DFT results

With r2SCAN meta-GGA, we obtain for cubic Dy6Ni16Si7 in Fm-3m a mass density of 8.84 g/cm3, a signed distance to the hull of all other phases (positive above) of 25 meV per atom and a N(EF) of 0.69 per eV per atom.

With r2SCAN meta-GGA, we obtain for orthorhombic Fe5Ga3 in Cmmm a mass density of 7.98 g/cm3, a signed distance to the hull of all other phases (positive above) of 27 meV per atom, an atomization energy per atom of 4.07 eV per atom and a N(EF) of 0.36 per eV per atom.

With r2SCAN meta-GGA, we obtain for monoclinic Li17MnTiTa17O36 in Cm a mass density of 9.39 g/cm3, a signed distance to the hull of all other phases (positive above) of 53 meV per atom and an atomization energy per atom of 6.31 eV per atom.

With r2SCAN meta-GGA, we obtain for Sc6Ni12IrPt3Si7 in R3m a mass density of 8.26 g/cm3, a signed distance to the hull of all other phases (positive above) of 30 meV per atom, an atomization energy per atom of 5.55 eV per atom and a N(EF) of 0.54 per eV per atom.

With r2SCAN meta-GGA, we obtain for HfNb2C2 in R-3m a mass density of 9.58 g/cm3, a signed distance to the hull of all other phases (positive above) of 8 meV per atom, an atomization energy per atom of 7.67 eV per atom and a N(EF) of 0.22 per eV per atom.

With r2SCAN meta-GGA, we obtain for rhombohedral Li4Ta3NbO12 in R3 a mass density of 6.75 g/cm3, a signed distance to the hull of all other phases (positive above) of 1 meV per atom and an atomization energy per atom of 6.44 eV per atom.

Calculations on monoclinic Sr2CoTaO6 in Cm with r2SCAN meta-GGA yield a mass density of 6.83 g/cm3, a signed distance to the hull of all other phases (positive above) of 32 meV per atom and an atomization energy per atom of 6.13 eV per atom.

Calculations on trigonal HgAs2 in P-3m1 with r2SCAN+rVV10 yield a mass density of 7.22 g/cm3, a signed distance to the hull of all other phases (positive above) of 38 meV per atom and an atomization energy per atom of 2.25 eV per atom.

Calculations on rhombohedral Mg13Al2O16 in R-3m with r2SCAN meta-GGA yield a mass density of 3.57 g/cm3, a signed distance to the hull of all other phases (positive above) of 28 meV per atom and an atomization energy per atom of 5.42 eV per atom.

With r2SCAN+U, we obtain for RbFeAs2O7 in P21/c a mass density of 4.04 g/cm3.

Calculations on orthorhombic Cs2Cd3S4 in Ibam with r2SCAN meta-GGA yield a mass density of 4.53 g/cm3, a signed distance to the hull of all other phases (positive above) of 22 meV per atom and an atomization energy per atom of 2.86 eV per atom.

Calculations on monoclinic Ho4Ag2O7 in C2/m with r2SCAN meta-GGA yield a mass density of 8.07 g/cm3.

With r2SCAN meta-GGA, we obtain for tetragonal CaCoGe in P4/nmm a mass density of 4.98 g/cm3, a signed distance to the hull of all other phases (positive above) of 73 meV per atom, an atomization energy per atom of 3.99 eV per atom and a N(EF) of 0.46 per eV per atom.

Calculations on hexagonal MgPtSi in P-62m with r2SCAN meta-GGA yield a mass density of 8.71 g/cm3, a signed distance to the hull of all other phases (positive above) of 102 meV per atom, an atomization energy per atom of 4.69 eV per atom and a N(EF) of 0.31 per eV per atom.

With r2SCAN+rVV10, we obtain for K2Sc4S5 in P-3m1 a mass density of 2.83 g/cm3, a signed distance to the hull of all other phases (positive above) of 34 meV per atom, an atomization energy per atom of 4.99 eV per atom and a N(EF) of 0.40 per eV per atom.

With r2SCAN meta-GGA, we obtain for orthorhombic Mg4Ta5C8 in Immm a mass density of 8.94 g/cm3, an atomization energy per atom of 6.58 eV per atom and a N(EF) of 0.222 per eV per atom.

Calculations on trigonal Zr2GeO6 in P321 with r2SCAN meta-GGA yield a mass density of 5.65 g/cm3, a signed distance to the hull of all other phases (positive above) of 56 meV per atom and an atomization energy per atom of 6.65 eV per atom.

With r2SCAN meta-GGA, we obtain for tetragonal LaPb7 in P4/mmm a mass density of 10.68 g/cm3, a signed distance to the hull of all other phases (positive above) of 16 meV per atom, an atomization energy per atom of 3.22 eV per atom and a N(EF) of 0.52 per eV per atom.

Calculations on cubic MgCuP in F-43m with r2SCAN+rVV10 yield a mass density of 4.10 g/cm3, a signed distance to the hull of all other phases (positive above) of 69 meV per atom and an atomization energy per atom of 3.62 eV per atom.

With r2SCAN+rVV10, we obtain for tetragonal TlHgInTe4 in I-4 a mass density of 6.90 g/cm3, a signed distance to the hull of all other phases (positive above) of 61 meV per atom and an atomization energy per atom of 2.51 eV per atom.

With r2SCAN meta-GGA, we obtain for trigonal NaLa4InGe2Te3 in P3m1 a mass density of 5.38 g/cm3 and an atomization energy per atom of 4.30 eV per atom.

Calculations on tetragonal ThNi2Si2 in I4/mmm with r2SCAN meta-GGA yield a mass density of 8.54 g/cm3, a signed distance to the hull of all other phases (positive above) of 15 meV per atom, an atomization energy per atom of 5.76 eV per atom and a N(EF) of 0.50 per eV per atom. In experiments on ThNi2Si2 (I4/mmm), the density is 8.49 g/cm³ (ThCr2Si2 type, X-ray density, X-ray diffraction).

Calculations on triclinic CuZn10Ga3Al4V6N24 in P1 with r2SCAN meta-GGA yield a mass density of 5.16 g/cm3, a signed distance to the hull of all other phases (positive above) of 30 meV per atom and an atomization energy per atom of 4.60 eV per atom.

With r2SCAN meta-GGA, we obtain for tetragonal Sr3Sc2O5Cl2 in I4/mmm a mass density of 4.19 g/cm3, a signed distance to the hull of all other phases (positive above) of -2 meV per atom and an atomization energy per atom of 5.89 eV per atom.